First-principles data

CsPbO₆I [P312] (at 10 GPa) was studied in r2SCAN, where its εs equals 8.3.

Ca₂NI [P6₃/mmc] (+2% biaxial strain in the (10-10) plane) was studied in r2SCAN+D3(BJ)-ATM, where its εs equals 14.2.

CaSiO₃ [P2₁2₁2₁] was studied in r2SCAN, where its εs equals 8.0. In experiments on CaSiO3 (wollastonite, P-1), the static permittivity is 6.17 (293 K).

Sr₂Al₂Si₂P₃N₃ [P1] was studied in PBEsol, where its εs equals 15.1.